DFT results

Q: What does GGA-PBEsol give for a (0001) surface slab of Cu3Si (about 8 Å thick, with Pd for the outermost Cu) (remark: doubtful)?
A: The density of states within about 0.2 eV of the Fermi energy is 0.423 states/eV per atom.

Task: estimate the DFT-LDA result for Ir4Rh4Ni (I4/mmm).
Answer: density of states within about 0.2 eV of the Fermi energy 1.258 states/eV per atom

Task: estimate the r2SCAN meta-GGA result for the Sc2Cu2Sn(110) surface (Cmmm) (11.8 Å film).
Answer: density of states within about 0.2 eV of the Fermi energy 0.705 states/eV per atom

Task: estimate the r2SCAN meta-GGA result for a sheet of CoSe2 (P-3m1) (3 layers).
Answer: density of states within about 0.2 eV of the Fermi energy 0.602 states/eV per atom

Q: What does HSE06 hybrid DFT give for the YPdAuAg(100) surface (I-4m2) (6.2 Å film)?
A: The density of states within about 0.2 eV of the Fermi energy is 0.622 states/eV per atom.

Q: What does HSE06 hybrid DFT give for the Au5Ag6Zn(001) surface (Immm) (18.1 Å film) (remark: doubtful)?
A: The density of states within about 0.2 eV of the Fermi energy is 0.252 states/eV per atom.

Task: estimate the rev-vdW-DF2 result for the VIr2Zn(110) surface (P4/mmm) (7.9 Å film).
Answer: density of states within about 0.2 eV of the Fermi energy 0.820 states/eV per atom

Q: What does MS-PBEl give for a (110) surface slab of BaZn (about 11 Å thick, with Ca for the outermost Ba)?
A: The density of states within about 0.2 eV of the Fermi energy is 0.737 states/eV per atom.

Q: What does r2SCAN meta-GGA give for Sr4Ag (Fdd2)?
A: The density of states within about 0.2 eV of the Fermi energy is 0.919 states/eV per atom.

Task: estimate the HSE12s result for MnNiCu2 (I4/mmm).
Answer: density of states within about 0.2 eV of the Fermi energy 0.186 states/eV per atom, DOS spin polarization near E_F 8.10 % and largest single-site spin moment (m_max) 4.186 Bohr magnetons

Task: estimate the r2SCAN meta-GGA result for the (100) surface of Ta4Pt (I4/m) (3.5 Å film).
Answer: density of states within about 0.2 eV of the Fermi energy 0.770 states/eV per atom

Task: estimate the DFT-LDA result for RhNi (I41/amd).
Answer: density of states within about 0.2 eV of the Fermi energy 1.595 states/eV per atom and ⟨v_F⟩ 2.598 10⁵ m/s

Task: estimate the r²SCAN+rVV10 result for the MgLa2NbO6(11-20) surface (R-3) (8.6 Å film).
Answer: density of states within about 0.2 eV of the Fermi energy 0.321 states/eV per atom

Q: What does r²SCAN+SOC give for the Hf5NbRu6(001) surface (Immm) (20.3 Å film)?
A: The density of states within about 0.2 eV of the Fermi energy is 0.424 states/eV per atom.

Task: estimate the GGA-PBEsol result for the Ta2Co3Sn(10-10) surface (P63/mmc) (4.3 Å film).
Answer: density of states within about 0.2 eV of the Fermi energy 1.242 states/eV per atom

Task: estimate the r2SCAN meta-GGA result for the NiAgAl2(110) surface (P4/mmm) (6.1 Å film) (remark: doubtful).
Answer: density of states within about 0.2 eV of the Fermi energy 0.218 states/eV per atom

Task: estimate the AM05 result for Sr2Ag2Ga (C2/c).
Answer: density of states within about 0.2 eV of the Fermi energy 0.607 states/eV per atom

Task: estimate the HISS+SOC result for the CaRhSiN(100) surface (P4/nmm) (5.8 Å film).
Answer: density of states within about 0.2 eV of the Fermi energy 0.228 states/eV per atom

Task: estimate the vdW-DF-cx result for the MgLaRhSi2(100) surface (I-4m2) (10.3 Å film).
Answer: density of states within about 0.2 eV of the Fermi energy 0.598 states/eV per atom

Q: What does r²SCAN+D3(BJ) give for the (010) surface of Ti5In (Amm2) (4.4 Å film)?
A: The density of states within about 0.2 eV of the Fermi energy is 1.341 states/eV per atom.

Q: What does LDA+SOC give for the (10-11) surface of ScFe6Ge6 (P6/mmm) (3.8 Å film) (remark: not the ground state)?
A: The density of states within about 0.2 eV of the Fermi energy is 1.069 states/eV per atom, the largest single-site spin moment (m_max) is 2.122 Bohr magnetons and the magnitude of the largest atomic orbital magnetic moment is 0.069 Bohr magnetons.

Q: What does r²SCAN+rVV10 give for CuBr2 (C2/m)?
A: The density of states within about 0.2 eV of the Fermi energy is 0.681 states/eV per atom and the ⟨v_F⟩ is 3.446 10⁵ m/s.

Task: estimate the GGA-PBEsol result for the ScB4(100) surface (P4/mbm) (3.5 Å film).
Answer: density of states within about 0.2 eV of the Fermi energy 0.388 states/eV per atom

Q: What does GGA-PBEsol give for the Ca3Pd2Ag(110) surface (P4/mmm) (10.0 Å film)?
A: The density of states within about 0.2 eV of the Fermi energy is 0.313 states/eV per atom.